Simulation summary

Q: What does hybrid DFT (HSE06) give for La$_2$NiCoO$_6$ (P2$_1$/c)?
A: The computed band gap is 1.2 eV.

Q: What does hybrid DFT (HSE06) give for K$_2$HgO$_2$ (I4/mmm)?
A: The computed least direct gap is 3.71 eV, the computed band gap with spin-orbit coupling is 3.35 eV and the computed least direct gap with spin-orbit coupling is 3.68 eV.

Task: estimate the DFT (r2SCAN) result for AcScIrO$_6$ (P312).
Answer: field gradient Vzz (O) 7.56 ×10²¹ V/m², field gradient's asymmetry (O) 0.23, quadrupole coupling size (O) 4.68 MHz and highest NQR line (O) 1.39 MHz

Task: estimate the DFT (r2SCAN) result for dhcp Y.
Answer: states at the Fermi level per eV per atom of its element (Y 4d) 1.14

Task: estimate the r²SCAN+rVV10 result for C$_6$H$_5$F$_3$N$_2$OS (Pnma).
Answer: nearest neighbours (H–N) 1.03 Å, nearest neighbours (C–H) 1.08 Å, nearest neighbours (C–O) 1.23 Å, nearest neighbours (C–F) 1.33 Å, nearest neighbours (C–C) 1.35 Å and nearest neighbours (C–N) 1.36 Å

Q: What does DFT (r2SCAN) give for ZnGaAl$_5$ (P4/mmm)?
A: The volume is 17 Å³ per atom.

Task: estimate the DFT (r2SCAN) result for Mn$_3$GaN (Pm$\bar{3}$m).
Answer: field gradient Vzz (Mn) -7.42 ×10²¹ V/m², field gradient's asymmetry (Mn) 0.07, quadrupole coupling size (Mn) 59.2 MHz, highest NQR line (Mn) 17.8 MHz, field gradient Vzz (Ga) 1.15 ×10²¹ V/m² and field gradient's asymmetry (Ga) 0.00

Q: What does hybrid DFT (HSE06) give for Li$_3$Al(BO$_3$)$_2$ (P$\bar{1}$)?
A: The computed least direct gap is 7.12 eV and the computed band gap with spin-orbit coupling is 6.89 eV.

Q: What does DFT (r2SCAN) give for MgIn$_4$ (P4/mmm)?
A: The interband ε2 (0.5 eV) is 175, the interband ε2 (0.75 eV) is 126, the interband ε2 (1 eV) is 103, the interband ε2 (1.25 eV) is 55, the interband ε2 (1.5 eV) is 29 and the interband ε2 (2 eV) is 12.

Q: What does DFT (r2SCAN) give for NaTa$_3$O$_8$ (Ibam)?
A: The field gradient Vzz (Na) is 0.61 ×10²¹ V/m², the field gradient's asymmetry (Na) is 0.99, the quadrupole coupling size (Na) is 1.54 MHz and the highest NQR line (Na) is 0.888 MHz.

Task: estimate the DFT (r2SCAN) result for Hf$_3$NiPd$_3$As$_4$ (Pm).
Answer: states at the Fermi level 0.10 per eV per atom

Task: estimate the DFT (r2SCAN) result for Zr$_6$Rh$_5$Au (Immm).
Answer: nearest neighbours (Zr–Rh) 2.72 Å and nearest neighbours (Zr–Au) 2.88 Å

Q: What does DFT (r2SCAN) give for Ca2Ga6Al (P-3m1)?
A: The permittivity at 633 nm (ε1) is -8.0 and the permittivity at 633 nm (ε2) is 30.

Task: estimate the r²SCAN+U result for MgCoO$_3$ (Pnma).
Answer: electrons per atom (filled shells, Co 3d) 6.9, band centre from the valence band top (filled shells, Co 3d) -3.67 eV, electrons per atom (filled shells, O 2p) 5.1 and band centre from the valence band top (filled shells, O 2p) -2.94 eV

Task: estimate the DFT (r2SCAN) result for ordered SrPd$_2$As$_{1.5}$P$_{0.5}$ (P$\bar{4}$m2).
Answer: plasma frequency 3.90 eV, rms Fermi velocity 4.79 ×10⁵ m/s, resistivity times mean free path 18.0 ×10⁻¹⁶ Ω m², lowest plasma frequency 2.20 eV, highest plasma frequency 4.52 eV and resistivity times mean free path along best axis 13.7 ×10⁻¹⁶ Ω m²

Q: What does DFT (r2SCAN) give for Ba$_5$SrIn$_3$ (P6$_3$/mcm)?
A: The energy of formation is -0.4 eV per atom.

Q: What does DFT (r2SCAN) give for Na3Np2NbN6 (P-1)?
A: The volume is 14 Å³ per atom.

Q: What does r²SCAN+rVV10 give for Cs3SrCd2Br9 (P-3m1)?
A: The hole mass (in the ab plane) is 2.0 m_e and the hole mass (along c) is 2.4 m_e.

Q: What does r²SCAN+rVV10 give for LaSnOSe2 (P4/nmm)?
A: The states at Fermi level with spin-orbit coupling is 0.17 per eV per atom.

Q: What does DFT (r2SCAN) give for Hf3Ga2Al4 (C2/m)?
A: The plasma frequency is 2.91 eV, the rms Fermi velocity is 4.90 ×10⁵ m/s, the resistivity times mean free path is 30.3 ×10⁻¹⁶ Ω m², the lowest plasma frequency is 2.65 eV, the highest plasma frequency is 3.27 eV and the resistivity times mean free path along best axis is 24.2 ×10⁻¹⁶ Ω m².

Q: What does DFT (r2SCAN) give for La$_8$ZnIn$_2$ (C2/m)?
A: The unscreened plasma energy of free electrons is 2.16 eV, the least unscreened plasma energy over polarisations is 1.95 eV, the lowest plasmon is 11.32 eV, the plasmonic quality −ε1/ε2 at 633 nm is 0.35, the sunlight absorbed by an opaque piece is 35 % and the daylight through a 10 nm film is 20 %.

Q: What does r²SCAN+rVV10 give for Ag$_2$HgGeTe$_2$Se$_2$ (Fmm2)?
A: The absorption of a small sphere in water (400 to 700 nm) is 9.9 μm²/μm³ and the absorption of a small sphere in water (700 to 1350 nm) is 3.6 μm²/μm³.

Q: What does DFT (r2SCAN) give for K$_3$Li$_2$NbF$_9$ (P$\bar{3}$m1)?
A: The effective density of valence states at 300 K is 1.2e+21 per cm³.

Q: What does DFT (r2SCAN) give for La$_2$Zn$_{15}$Al$_2$ (R$\bar{3}$m)?
A: The reflectance (450 nm) is 70 %, the reflectance (550 nm) is 70 %, the reflectance (633 nm) is 67 % and the reflectance (650 nm) is 67 %.